- YNi$_3$Si$_3$ [I4/mmm]: r2SCAN meta-GGA reflectance (λ = 450 nm) 40 %, reflectance (λ = 550 nm) 43 %, reflectance (λ = 633 nm) 44 %, reflectance (λ = 650 nm) 44 %
- YTiFe$_4$ [F$\bar{4}$3m]: r2SCAN meta-GGA site-resolved magnetic moment (Y) -0.43 μB, site-resolved magnetic moment (Ti) -1.60 μB, site-resolved magnetic moment (Fe) 2.62 μB
- strontium scandate (SrSc$_2$O$_4$) [Cmcm]: r2SCAN meta-GGA VB1–VB2 splitting 0.00 eV
- ZrCo$_2$GaAl$_4$ [I4/mmm]: r2SCAN meta-GGA elastic modulus c$_{11}$ 265 GPa, elastic modulus c$_{12}$ 68.6 GPa, elastic modulus c$_{13}$ 78.5 GPa, elastic modulus c$_{33}$ 221 GPa, elastic modulus c$_{44}$ 99.9 GPa, elastic modulus c$_{66}$ 123 GPa
- Cr$_4$GaSnN$_2$ [P$\bar{6}$m2]: r2SCAN meta-GGA E$_f$ -0.33 eV atom⁻¹
- ZrPd9Sn2 [P4/mmm]: r2SCAN meta-GGA Zr 4d orbital occupancy per atom 2.8, occupied Zr 4d band center relative to the Fermi level -3.27 eV, Pd 4d orbital occupancy per atom 9.3, occupied Pd 4d band center relative to the Fermi level -3.09 eV, Sn 5s orbital occupancy per atom 1.4, occupied Sn 5s band center relative to the Fermi level -7.77 eV
- sillimanite (Al$_2$SiO$_5$): r2SCAN shifted to the HSE06 gap index of refraction along a at a wavelength of 589 nm 1.63, refractive index n$_b$ at 589 nm 1.64, real part of the refractive index for E ∥ c at 589 nm 1.63 [measured: refractive index 1.65 (sillimanite, average over directions), refractive index 1.66 (sillimanite, at 589 nm, average over directions)]
- Sc2HfZn6 [P6/mmm]: r2SCAN meta-GGA avg. Bader vol. (Sc) 11.8 Å^3, avg. Bader vol. (Hf) 16.0 Å^3, avg. Bader vol. (Zn) 18.7 Å^3